[WC] BSbO4 (space group I-4): E_form = -1.7 eV per atom
[PET-MAD-S 1.6 (machine-learned potential)] Na4PNF2 (space group P3m1): E_form = -1.4 eV per atom
[GGA-PBEsol] Fe2Mo (space group P6_3/mmc) (remark: doubtful): E_form = -0.1 eV per atom
[LDA] bulk Janus 3R-MoSSe (remark: doubtful: it includes the strain energy of another functional's geometry): E_form = -0.9 eV per atom
[r²SCAN] In6PAs5 (space group P3m1): E_form = -0.4 eV per atom
[GGA-PBE] Hg6SSe5 (space group P3m1): E_form = -0.2 eV per atom
[PET-OMat-S (machine-learned potential)] WMoS2Se2, ultrathin sheet: E_form = -0.7 eV per atom
[GGA-PBEsol] Ga6Sb5As (space group P3m1): E_form = -0.1 eV per atom
[SevenNet-l3i5 (machine-learned potential)] In8N7Sb (space group Cm): E_form = 0.2 eV per atom
[LDA] Ti2Al3C4 (space group P6_3/mmc) (remark: doubtful: it includes the strain energy of another functional's geometry): E_form = -0.4 eV per atom
[r2SCAN+rVV10] Hf2ZrCN2 (space group C2/m), C2/m ordering (remark: doubtful: it includes the strain energy of another functional's geometry): E_form = -1.8 eV per atom
[PET-MAD-S 1.6 (machine-learned potential)] Ti3TaSi4 (space group Pmmm): E_form = -0.5 eV per atom
[SevenNet-0 (machine-learned potential)] ordered NiGe0.25Si0.75 (space group Pmc2_1): E_form = -0.5 eV per atom
[LDA] Cu5In (space group Pmm2): E_form = 0.1 eV per atom
[MS2] WSeTe (space group P-6m2) (remark: doubtful: it includes the strain energy of another functional's geometry): E_form = -0.3 eV per atom
[MACE-MPA-0 (machine-learned potential)] AgNi2In (space group F-43m): E_form = 0.1 eV per atom
[optB86b-vdW] WS2, sheet: E_form = -0.7 eV per atom
[GGA-PBE] Cd5ZnP2BiAs (space group Amm2): E_form = 0.0 eV per atom
[PET-OMat-S (machine-learned potential)] GaAl11 (space group Amm2): E_form = 0.0 eV per atom
[LDA] PtPdNi2Si4 (space group Pm): E_form = -0.6 eV per atom
[GGA-PBEsol] ScIn2AlO6 (space group Cm) (remark: doubtful: it includes the strain energy of another functional's geometry): E_form = -2.3 eV per atom
[PBE+D3(BJ)] Ga5Al3S8 (space group P3m1): E_form = -0.8 eV per atom
[GGA-PBEsol] CdZn3S2Se2 (space group P3m1): E_form = -0.7 eV per atom
[PET-OMat-S (machine-learned potential)] GdMn2Ge2 (space group I4/mmm): E_form = -0.5 eV per atom